First-principles data

crystal & space group & case & functional & remark & result \\
\hline
γ-Ni2SiO4 & - & external pressure of 10 GPa & hybrid DFT (HSE06) & - & theoretical bandgap 4.7 eV \\
intermetallic La2Rh4FeBi3 & P-4m2, tetragonal & - & HSE03 & not the ground state & average volume per atom 22 Å^3/atom \\
Ni6In & R-3 & - & hybrid DFT (HSE06) & doubtful: the cell isn't fully relaxed & average volume per atom 13 Å^3/atom \\
NiPdAuZn3 & I4/mmm & +1.5% biaxial strain in the (110) plane & DFT (r2SCAN) & - & average volume per atom 14 Å^3/atom \\